Simulation summary

The band of the scissor of PH2 bonded to Si (one mode per cell) at the reacting site after the step PH3(g) → PH2* + H* (at two neighbouring top atoms (bare Si and bare Si)) on otherwise H-covered Si(111) (1.2 nm² cell) was studied in rev-vdW-DF2 (remark: not checked against measurements; the product may have lower forms), where its infrared band strength per cell for out-of-plane polarisation equals 2.2 km/mol.